Simulation summary

Q: What does HSE06 on r²SCAN geometries give for a Ga atom (bonded to 3 O and 1 H; to 4 O without the defect; 1.73 Å from the defect) at an O vacancy holding one H (charge -1; as H on metal; the missing O was bonded to 1 In and 2 Ga; nearest metals Ga at 1.7 Å, Ga at 1.8 Å, In at 2.5 Å, Ga at 3.4 Å and Zn at 3.4 Å) in non-crystalline InGaZnO₄ formed by cooling at 270 kelvin per picosecond (remark: such values missed their lab check; a learned potential made the glass; metals trap two of the electrons, and in HSE06 such forms are almost never as stable as charge +1; includes a lasting rearrangement of the glass)?
A: The C_Q(⁷¹Ga) is 30.4 MHz.